With transition-state theory on PBEsol with r2SCAN+rVV10's prefactor, we obtain for a stepped Pt(100) surface with a single Zr adatom at a close-packed step (remark: the same calculation in r2SCAN+rVV10 missed its lab check on barriers; the adatom is metastable, as it's lower once it enters or rearranges the surface) a terrace hopping rate per path at 25 °C of 4.3e-12 s⁻¹, a terrace hopping rate per path at 100 °C of 2.7e-07 s⁻¹, a terrace hopping rate per path at 250 °C of 0.077 s⁻¹ and a terrace hopping rate per path at 400 °C of 83 s⁻¹.